Calculated properties

Calculations on the reaction TaI2* → TaI* + I* on Al-terminated Al3Ta(110) precovered with 17.2 Al per nm² (1.4 nm² cell) with harmonic transition-state theory on RPBE//rev-vdW-DF2 (remark: the surface itself rearranges; an adsorbed state may be short-lived; the products may have a lower form, or attract) yield a log10 of the site-normalized backward rate constant in s⁻¹ at unit coverages, 300 °C of 13.1.
With harmonic transition-state theory on optB88-vdW//rev-vdW-DF2, we obtain for SiHCl$_{3}$* → SiHCl$_{2}$* + Cl* on the Si-terminated TaSi$_{2}$(10$\bar{1}$2) surface with 7.9 CH$_{3}$/nm² preadsorbed (1.53 nm² cell) (remark: the same calculation in rev-vdW-DF2 missed its lab check on clean surfaces' barriers; the surface itself rearranges; the layer rearranges into a higher form than its reference, and a lower one may exist; an adsorbed state may be short-lived; the layer has a lower arrangement that the search missed; the barrier may be too high, as the path starts above the reactants' lowest state; the barrier may be too low, as DFT didn't follow the whole path) a log10 of the site-normalized backward rate constant in s⁻¹ at unit coverages, 300 °C of -2.6.
With harmonic transition-state theory on RPBE//rev-vdW-DF2, we obtain for AlH(CH$_{3}$)$_{2}$* → AlH(CH$_{3}$)* + CH$_{3}$* on Al/Ir-terminated IrAl(110) with 15.6 Ir/nm² preadsorbed (1.02 nm² cell) (remark: a bond is so stretched that an adsorbate may be little more than its pieces; an adsorbed state may be short-lived; further bonds break past the saddle) a log10 of the site-normalized backward rate constant in s⁻¹ at unit coverages, 300 °C of 0.8.
Calculations on HCOOH* → HCOO* + H* on Ru(0001) precovered with 2.9 CH$_{2}$CHCH$_{2}$/nm² (1.02 nm² cell) with harmonic transition-state theory on RPBE//rev-vdW-DF2 yield a log10 of the site-normalized backward rate constant in s⁻¹ at unit coverages, 300 °C of 4.6.
Calculations on the surface reaction AlH(CH$_{3}$)$_{2}$* + NiCl$_{2}$* ⟶ AlH(CH$_{3}$)$_{2}$Cl* + NiCl* on the Al-terminated NiAl(100) slab with harmonic transition-state theory on rev-vdW-DF2 (remark: this method missed its lab check on barriers; a bond is so stretched that an adsorbate may be little more than its pieces) yield a log10 of the site-normalized backward rate constant in s⁻¹ at unit coverages, 300 °C of 9.9.
Calculations on the reaction CuI* + Al* → AlI* + Cu* on Al-terminated θ-CuAl2(001) precovered with 15.7 Al per nm² (1.46 nm² cell) with harmonic transition-state theory on rev-vdW-DF2 (remark: this method missed its lab check on clean surfaces' barriers; the surface itself rearranges; an adsorbed state may be short-lived; the barrier may be too low, as DFT didn't follow the whole path; DFT didn't follow the whole path) yield a log10 of the site-normalized backward rate constant in s⁻¹ at unit coverages, 300 °C of 7.5.
With harmonic transition-state theory on optB88-vdW//rev-vdW-DF2, we obtain for the reaction Cu(hfac)(cod)* + O* → Cu(cyclo[CH2CH2CHCHCH2CHCHCH])(hfac)* + OH* on Cu(111) (cod: 1,5-cyclooctadiene, hfac: hexafluoroacetylacetonate) (remark: the same calculation in rev-vdW-DF2 missed its lab check on barriers) a log10 of the site-normalized backward rate constant in s⁻¹ at unit coverages, 300 °C of 7.0.
Calculations on the reaction NiCl2* + SiH3* → NiCl* + SiH3Cl* on Ni/Si-terminated NiSi(010) (axes b < a < c) with harmonic transition-state theory on r2SCAN+rVV10//rev-vdW-DF2 (remark: the same calculation in rev-vdW-DF2 missed its lab check on barriers) yield a log10 of the site-normalized backward rate constant in s⁻¹ at unit coverages, 300 °C of 9.3.
Calculations on the reaction Co(CO)2* → Co(CO)* + CO* on Al/Co-terminated CoAl(110) precovered with 5.5 AlCl per nm² (0.91 nm² cell) with harmonic transition-state theory on RPBE//rev-vdW-DF2 (remark: no saddle, as the path falls straight to the products) yield a log10 of the site-normalized backward rate constant in s⁻¹ at unit coverages, 300 °C of 8.1.
Calculations on the reaction BBr3* → BBr2* + Br* on W(110) with harmonic transition-state theory on rev-vdW-DF2 (remark: this method missed its lab check on barriers; the saddle is mainly another motion than the bond's breaking) yield a log10 of the site-normalized backward rate constant in s⁻¹ at unit coverages, 300 °C of -15.2.
Calculations on the reaction SiBr* + H* → HBr* + Si* on Si/Ti-terminated C54-TiSi2(131) (axes a < b < c) with harmonic transition-state theory on rev-vdW-DF2 (remark: this method missed its lab check on barriers; the saddle is mainly another motion than the bond's breaking) yield a log10 of the site-normalized backward rate constant in s⁻¹ at unit coverages, 300 °C of 12.5.
With harmonic transition-state theory on optB88-vdW//rev-vdW-DF2, we obtain for the dissociation of SiH$_{3}$N(C(CH$_{3}$)(NCH$_{3}$))(CH$_{3}$)* into Me-amd* and SiH$_{3}$* on Ni(111) (Me-amd: N,N'-dimethylacetamidinate) (remark: the same calculation in rev-vdW-DF2 missed its lab check on barriers; it probably has a faster way to split; only an estimate, as no saddle converged; a reactant or product has no intact minimum) a log10 of the site-normalized backward rate constant in s⁻¹ at unit coverages, 300 °C of -5.5.